First-principles data

Formula; Symmetry; Theory; Result
MgCl2; P-3m1, #164; r2SCAN+rVV10; "E_exf 11.2 meV Å⁻²; energy per atom required to isolate a layer from the bulk 42 meV per atom; ionisation energy of the monolayer 8.64 eV; single-layer electron affinity 1.62 eV; monolayer thickness excluding van der Waals radii 2.74 angstrom"
CoPd2Te6; P-31m, #162; r2SCAN+rVV10; "E_exf 38.8 meV Å⁻²; energy per atom required to isolate a layer from the bulk 177 meV per atom; single-layer electronic density of states at the Fermi energy 0.21 per eV per atom; Φ_monolayer 5.00 eV; monolayer thickness excluding van der Waals radii 2.89 angstrom"
C2H6BaN4O5; P21/c; r2SCAN+rVV10; "E_exf 33.9 meV Å⁻²; energy per atom required to isolate a layer from the bulk 54 meV per atom; exfoliation energy of the unrelaxed monolayer 51.1 meV Å⁻²; ionisation energy of the monolayer 6.32 eV"
C6H6LiNO4; P21/c, #14; r2SCAN+rVV10; "E_exf 28.8 meV Å⁻²; energy per atom required to isolate a layer from the bulk 31 meV per atom; ionisation energy of the monolayer 6.28 eV; single-layer electron affinity 3.25 eV; monolayer thickness excluding van der Waals radii 7.99 angstrom"
Ba6SnO2; C2/m, #12; r2SCAN+rVV10; "E_exf 30.2 meV Å⁻²; energy per atom required to isolate a layer from the bulk 143 meV per atom; exfoliation energy relative to a lower-energy bulk stacking 35.9 meV Å⁻²; single-layer electronic density of states at the Fermi energy 0.30 per eV per atom; Φ_monolayer 2.69 eV"
SnIrS4; P2/m; r2SCAN+rVV10; "E_exf 24.1 meV Å⁻²; energy per atom required to isolate a layer from the bulk 92 meV per atom; exfoliation energy relative to a lower-energy bulk stacking 29.2 meV Å⁻²; single-layer electronic density of states at the Fermi energy 0.53 per eV per atom; Φ_monolayer 6.48 eV"
Ba3Au2; R-3m, #166; r2SCAN+rVV10; "E_exf 36.0 meV Å⁻²; energy per atom required to isolate a layer from the bulk 136 meV per atom; single-layer electronic density of states at the Fermi energy 0.85 per eV per atom; Φ_monolayer 2.65 eV; monolayer thickness excluding van der Waals radii 7.33 angstrom"
TlInGe2Br8; P-1; r2SCAN+rVV10; "E_exf 14.5 meV Å⁻²; energy per atom required to isolate a layer from the bulk 61 meV per atom; ionisation energy of the monolayer 6.78 eV"
CdAt; P-3m1, #164; r2SCAN+rVV10; "E_exf 13.2 meV Å⁻²; energy per atom required to isolate a layer from the bulk 55 meV per atom; exfoliation energy relative to a lower-energy bulk stacking 13.6 meV Å⁻²"
ZrTe3; P21/m, #11; r2SCAN+rVV10; "E_exf 23.5 meV Å⁻²; energy per atom required to isolate a layer from the bulk 68 meV per atom; single-layer electronic density of states at the Fermi energy 0.29 per eV per atom; band overlap energy of an isolated layer 0.61 eV; Φ_monolayer 5.09 eV"
Sr2P; R-3m, #166; r2SCAN+rVV10; "E_exf 44.0 meV Å⁻²; energy per atom required to isolate a layer from the bulk 254 meV per atom; single-layer electronic density of states at the Fermi energy 0.60 per eV per atom; Φ_monolayer 3.15 eV; monolayer total magnetic moment 0.76 μB per formula unit"
HfTeS; P3m1; r2SCAN+rVV10; "E_exf 18.3 meV Å⁻²; energy per atom required to isolate a layer from the bulk 76 meV per atom; ΔV_vac across the monolayer 0.03 eV"
NpH3CPO5; P-1, #2; r2SCAN+rVV10; "E_exf 9.1 meV Å⁻²; energy per atom required to isolate a layer from the bulk 20 meV per atom; ionisation energy of the monolayer 6.75 eV"
BaCu; R-3m, #166; r2SCAN+rVV10; "E_exf 38.9 meV Å⁻²; energy per atom required to isolate a layer from the bulk 165 meV per atom; single-layer electronic density of states at the Fermi energy 0.88 per eV per atom; Φ_monolayer 2.85 eV; monolayer thickness excluding van der Waals radii 4.12 angstrom"
PtVSe5; Cmcm, #63; r2SCAN+rVV10; "E_exf 21.8 meV Å⁻²; energy per atom required to isolate a layer from the bulk 75 meV per atom; single-layer electronic density of states at the Fermi energy 0.19 per eV per atom; Φ_monolayer 5.35 eV; monolayer thickness excluding van der Waals radii 3.80 angstrom"
C18H16CoN6O2S2; P-1; r2SCAN+rVV10; "E_exf 16.2 meV Å⁻²; energy per atom required to isolate a layer from the bulk 25 meV per atom; ionisation energy of the monolayer 5.33 eV; single-layer electron affinity 3.90 eV"